Simulation summary

crystal	case	functional	ionization energy [eV]
K2NiF4-type strontium orthotitanate	(100) facet, 5.8-Å-thick slab	HSE06	4.62
InSiTe3	sheet	r2SCAN+D3(BJ)	5.51